DFT results

Formula  Space group  Case  Theory  Remark  Result
HfSnO4  Cmmm  (010) surface, 3.4 Å film  GGA-PBE  -  average nearest-neighbor distance ⟨dNN⟩ 2.053 Å; vertical distance between the film's topmost and bottommost nuclei 2.621 Å; separation of the closest pair of atoms 2.029 Å
MgZn3S2Te2  P3m1  (11-20) surface, 8.3 Å film  GGA-PBE  -  average nearest-neighbor distance ⟨dNN⟩ 2.440 Å; vertical distance between the film's topmost and bottommost nuclei 7.114 Å; separation of the closest pair of atoms 2.261 Å
WMoS2Te2  Pm, no. 6  2D slab, 1L  PBE+D3(BJ)  -  average nearest-neighbor distance ⟨dNN⟩ 2.531 Å; distance between the outermost atomic planes 3.470 Å; lattice parameter along the a axis 3.191 Å; unit cell dimension b 6.229 Å
GaAlNP  Cm, no. 8  (010) surface, thickness t = 7.0 Å  GGA-PBEsol  -  average nearest-neighbor distance ⟨dNN⟩ 1.983 Å; vertical distance between the film's topmost and bottommost nuclei 6.411 Å; separation of the closest pair of atoms 1.818 Å
MnNiP  Pnma, no. 62  (010) surface, thickness t = 6.9 Å  LDA  -  average nearest-neighbor distance ⟨dNN⟩ 2.203 Å; vertical distance between the film's topmost and bottommost nuclei 5.310 Å; separation of the closest pair of atoms 2.162 Å
YCuAs2  P4/nmm  (100) surface, 7.7 Å film  r²SCAN  -  average nearest-neighbor distance ⟨dNN⟩ 2.533 Å; vertical distance between the film's topmost and bottommost nuclei 6.445 Å; separation of the closest pair of atoms 2.331 Å
Fe2PCl  P4mm  sheet, 2 layers  rev-vdW-DF2  doubtful  average nearest-neighbor distance ⟨dNN⟩ 2.186 Å; distance between the outermost atomic planes 7.483 Å; mean interlayer spacing ⟨d⟩ 5.005 Å
rock-salt PbSe  -  (110) surface, thickness t = 10.7 Å  LDA  -  average nearest-neighbor distance ⟨dNN⟩ 2.913 Å; vertical distance between the film's topmost and bottommost nuclei 8.389 Å; separation of the closest pair of atoms 2.877 Å
Sb4Se3Te3  C2/m  (010) surface, 4.1 Å film  GGA-PBEsol  -  average nearest-neighbor distance ⟨dNN⟩ 2.641 Å; vertical distance between the film's topmost and bottommost nuclei 3.990 Å; separation of the closest pair of atoms 2.545 Å
ZrTa2C3  P-3m1  (10-10) surface, 8.3 Å film  GGA-PBEsol  -  average nearest-neighbor distance ⟨dNN⟩ 2.087 Å; vertical distance between the film's topmost and bottommost nuclei 7.035 Å; separation of the closest pair of atoms 1.994 Å
t-BaSnF4  -  2D slab, N = 2 layers  r²SCAN+D3(BJ)  -  average nearest-neighbor distance ⟨dNN⟩ 2.321 Å; distance between the outermost atomic planes 19.20 Å; mean interlayer spacing ⟨d⟩ 10.90 Å
Co2AlBi  P2_1, no. 4  (001) surface, thickness t = 5.0 Å  GGA-PBE  -  average nearest-neighbor distance ⟨dNN⟩ 2.423 Å; vertical distance between the film's topmost and bottommost nuclei 4.492 Å; separation of the closest pair of atoms 2.334 Å